crystal & space group & case & functional & remark & result \\
\hline
TaNi3AlGa intermetallic & Pmma & - & SG4 & - & electronic DOS in a window of about ±0.4 eV centered on the Fermi energy 0.675 states/eV per atom \\
Sn3Cd3Se2Te4 & Cm & - & rev-vdW-DF2 & - & electronic DOS in a window of about ±0.4 eV centered on the Fermi energy 0.219 states/eV per atom \\
Ti3CoS6 (titanium cobalt sulfide) & R3 & R3 configuration, 45% heteroatomic pairs & DFT (r2SCAN) & - & electronic DOS in a window of about ±0.4 eV centered on the Fermi energy 0.496 states/eV per atom; spin polarization near EF 3.45 %; max. atomic spin moment ms 1.923 Bohr magnetons; energy relative to the ordered R-3 structure 5.565 meV atom⁻¹ \\
Pd5AuIn3 intermetallic & P63/mcm & at 2.5 gigapascals & r2SCAN+SOC & - & electronic DOS in a window of about ±0.4 eV centered on the Fermi energy 0.341 states/eV per atom \\
Sc4AsTeSeS & P2/m & - & AM05 & - & electronic DOS in a window of about ±0.4 eV centered on the Fermi energy 0.477 states/eV per atom \\
Hf4Fe3Pt intermetallic & Pmmm & ferromagnetically ordered & DFT (PBEsol) & - & electronic DOS in a window of about ±0.4 eV centered on the Fermi energy 0.699 states/eV per atom; spin polarization near EF 28.96 %; max. atomic spin moment ms 0.853 Bohr magnetons \\
Zr3Ta5N8 (zirconium tantalum nitride) & Amm2 & - & DFT (r2SCAN) & - & electronic DOS in a window of about ±0.4 eV centered on the Fermi energy 0.329 states/eV per atom; GH 190.0 GPa; aggregate Young's modulus Y (VRH) 474.8 GPa; Poisson's ratio (Hill) 0.250; polycrystalline longitudinal sound velocity 6.862 km/s; S-wave velocity of the polycrystalline material 3.963 km/s \\
MoWCoNi2Si4 & C2 & - & r2SCAN+SOC & - & electronic DOS in a window of about ±0.4 eV centered on the Fermi energy 0.456 states/eV per atom \\
HfZr3P4 (hafnium zirconium phosphide) & P3m1 & - & vdW-DF-C09 & - & electronic DOS in a window of about ±0.4 eV centered on the Fermi energy 0.304 states/eV per atom \\
Ta7Co6 intermetallic & R-3m & +1% [0001] uniaxial strain & DFT (r2SCAN) & - & electronic DOS in a window of about ±0.4 eV centered on the Fermi energy 0.997 states/eV per atom; total energy per atom referenced to zero strain 1.484 meV atom⁻¹; tension-positive uniaxial stress 3.306 GPa \\
Ti3Ru3IrPt2Sn3 & Imm2 & +2.25% strain along [100], no Poisson relaxation & r2SCAN+D3(BJ)-ATM & doubtful: the average over energy may be far from the value at the Fermi level itself, and can even change the other way & electronic DOS in a window of about ±0.4 eV centered on the Fermi energy 0.341 states/eV per atom \\
Au8Zn2Mg & C2/m & on the lattice of Au8Zn2Ga & DFT (PBEsol) & - & electronic DOS in a window of about ±0.4 eV centered on the Fermi energy 0.260 states/eV per atom \\
TaNbS4 & P-3m1 & +1% biaxial strain in the (0001) plane & r2SCAN+D3(BJ) & - & electronic DOS in a window of about ±0.4 eV centered on the Fermi energy 0.665 states/eV per atom; total energy per atom referenced to zero strain 3.399 meV atom⁻¹; mean in-plane normal stress in the tension-positive convention 2.600 GPa \\
YRu4Si6 (yttrium ruthenium silicide) & I-42m & - & vdW-DF-cx & - & electronic DOS in a window of about ±0.4 eV centered on the Fermi energy 0.371 states/eV per atom \\
PdPt3Si4 & P-1 & -4.5% uniaxial strain along [100], other dimensions held & vdW-DF3-opt1 & - & electronic DOS in a window of about ±0.4 eV centered on the Fermi energy 0.246 states/eV per atom \\
Zr4Cu3Ni5Sn4 & P-43m & on the lattice of Zr4Ni5Ag3Sn4 & vdW-DF2 & - & electronic DOS in a window of about ±0.4 eV centered on the Fermi energy 0.455 states/eV per atom \\